| Compound | Case | Functional | Remark | Critical recoil energy [eV] | Ratio of the threshold recoil energy Tth to the fixed-atom removal energy E_rem |
|---|---|---|---|---|---|
| Si(100)-(2×1), with one OH and one H on each dimer, and every OH on the same side of the row | recoil ejection of Si(OH) from the surface, outward momentum normal to the surface imparted to the entire Si(OH) moiety, attached via 3 Si–Si bonds with its Si lying 2.04 Å beneath the topmost atom, 1.18 nm² simulation cell, 0 K | r2SCAN molecular dynamics | this method missed its lab check on differences between elements' cohesive energies; the threshold for a recoil of one of its atoms alone could be quite different | 8.45 | 1.34 |
| rearranged form of α-cristobalite SiO2(101) with NH2 | recoil ejection of NH2 from the surface, outward momentum normal to the surface imparted to the entire NH₂ moiety, attached via 1 N–Si bond with its N lying 0.89 Å beneath the topmost atom, 1.63 nm² simulation cell, 0 K | r2SCAN molecular dynamics | not checked against measurements; the threshold for a recoil of one of its atoms alone could be quite different | 6.25 | 1.20 |
| Si0.5Ge0.5(100)-(2×1), with one Cl on each dimer atom | recoil ejection of Cl from the surface, kick 25° from the outward normal at a random open azimuth to the Cl atom, which has 1 Cl-Ge bond to the surface and is outermost, 1.22 nm² cell at 0 K | r2SCAN molecular dynamics | not checked against measurements | 4.46 | 1.26 |
| β-Si3N4(0001) with 6.0 F and 6.0 NH per nm² | recoil ejection of SiF from the surface, kick 25° from the outward normal at a random open azimuth to the group SiF as a whole, which has 3 Si-N bonds to the surface and whose Si lies 1.28 Å below the highest atom, 1.50 nm² cell at 0 K | r2SCAN molecular dynamics | not checked against measurements; the threshold for a recoil of one of its atoms alone could be quite different | 21.3 | 1.61 |
| Ge(100)-(2×1) with Cl-saturated dimers (1 Cl on each dimer Ge) | recoil ejection of GeCl from the surface, outward momentum normal to the surface imparted to the entire GeCl moiety, attached via 3 Ge–Ge bonds with its Ge lying 2.03 Å beneath the topmost atom, 1.28 nm² simulation cell, 0 K | r2SCAN molecular dynamics | this method missed its lab check on differences between elements' cohesive energies; the threshold for a recoil of one of its atoms alone could be quite different | 6.32 | 1.31 |
| fluorinated MgO(111), with 13.1 bridging F per nm² | recoil ejection of F from the surface, outward normal impulse on an outermost fluorine atom bound to the surface via 3 magnesium neighbors, 0.91 nm² simulation cell at 0 K | r2SCAN molecular dynamics | not checked against measurements; the fragment may still share charge with the slab where its flight was stopped | 9.01 | 1.13 |
| fluorinated monoclinic HfO2(001), with 7.6 bridging F per nm² | recoil ejection of O from the surface, O bonded to 3 Hf atoms of the slab and 1.71 Å lower than the highest atom, initial velocity along the outward normal, 1.06 nm² supercell, T = 0 K | r2SCAN molecular dynamics | not checked against measurements | 11.8 | 1.19 |
| pristine Cu(110) | recoil ejection of Cu from the surface, kick along the outward normal to the Cu atom, which has 7 Cu-Cu bonds to the surface and is outermost, 0.72 nm² cell at 0 K | r2SCAN molecular dynamics | this method missed its lab check on differences between elements' cohesive energies | 4.56 | 1.08 |